First-principles data

cubic Ni3Al (trinickel aluminide) (Pm-3m), Al lattice sites left vacant at random, 2.9 per 100 lattice sites, i.e. 12% of the Al sublattice, ferromagnetic initialization by PBEsol (remark: any ferromagnetism of this host is weak, and may not be real) -> magnetic moment magnitude averaged over atoms 0.23 Bohr magnetons, maximum absolute atomic magnetic moment 0.60 Bohr magnetons